With vdW-DF2, we obtain for the (001) surface of YRu₄P₂ [P4₂/mnm] (3.7 Å thin film) a WF of 4.13 eV. With GAM, we obtain for the (110) surface of Ru2Rh2NiAl5 [P4mm] (6.3 Å film) a WF of 4.67 eV. With HSE06, we obtain for the (100) surface of Pd4AuIn [C2/m] (16.8 Å film) a WF of 4.39 eV. Calculations on a film with its surfaces parallel to the (100) planes of ScHfIr₂ (~9 Å thick ({110} of the parent cubic lattice), outermost Ir replaced by Cu) with HSE06 yield a WF of 3.54 eV. With PBEsol, we obtain for a film with its surfaces parallel to the (100) planes of NbMo₂Al₈ (slab thickness of about 14 Å, indexed in the ordered cell, Al atoms nearest the surface replaced with Co) a WF of 4.57 eV. Calculations on the (010) surface of Ca₂Cu₂Si [C2/c] (11.0 Å thin film) with r2SCAN+D3(BJ) yield a WF of 3.18 eV. With r2SCAN, we obtain for the (110) surface of HfTaC2 [P4/nmm] (4.5 Å film) a WF of 3.04 eV. Calculations on a freestanding sheet of ZnIn₂Se₄ [P3m1] (2L) with LDA (remark: doubtful: the k-mesh, or the interpolation on it, may be too coarse) yield a WF of 6.71 eV. Calculations on the (001) surface of Ti2NbIn [Cmcm] (4.7 Å film) with r2SCAN+SOC (remark: doubtful: the cells may differ in a second way, such as a distortion that only some of them made, so their differences needn't come from the stated change) yield a WF of 4.40 eV. With r2SCAN, we obtain for a film with its surfaces parallel to the (100) planes of Mg₂LaZn₂ (slab thickness of about 9 Å, indexed in the ordered cell, La atoms nearest the surface replaced with Sc) a WF of 3.61 eV. With r2SCAN, we obtain for the (110) surface of SnPtGe [F-43m] (4.4 Å thin film) a WF of 4.55 eV. With r2SCAN, we obtain for a (100) film of IrZn8 (about 8 Å thick ({110} on the underlying cubic axes), with Cd for the outermost Zn) a WF of 4.00 eV. Calculations on a film with its surfaces parallel to the (100) planes of TlInSe (≈11-Å-thick layer, indices in the ordered crystal's lattice basis) with v2-sregTM yield a WF of 3.62 eV. With PBEsol, we obtain for the (001) surface of MoRh₂ [Pnma] (4.1 Å thin film) a WF of 4.32 eV. With r2SCAN, we obtain for the (100) surface of CeZn₂Al₂ [I4/mmm] (6.2 Å thin film) (remark: doubtful: the cell isn't fully relaxed) a WF of 3.97 eV. Calculations on the (100) surface of HfWO4 [P4/nmm] (7.1 Å film) with PBEsol (remark: doubtful: the cells may differ in a second way, such as a distortion that only some of them made, so their differences needn't come from the stated change) yield a WF of 3.59 eV.